DFT results

Calculations on fcc Rh Σ9 (221)[1-10] symmetrical tilt grain boundary with Ru impurity (one solute atom per 0.87 nm²) with RPBE (remark: the same calculation in r2SCAN missed its lab check) yield a minimum segregation energy over all sites, relative to a substitutional site in bulk Rh (negative if bound) of -0.05 eV.
Calculations on W at the coincidence interface of Rh(111) with TiN(001) (one solute atom per 1.00 nm², matched at 16:11 surface cells, rotated by 4.3°, TiN strained by 2.4% and -0.8%) with DFT (PBEsol) (remark: not checked against measurements; an idealized interface, with no sites tried inside the TiN) yield a minimum segregation energy over all sites, relative to a substitutional site in bulk Rh (negative if bound) of -0.18 eV.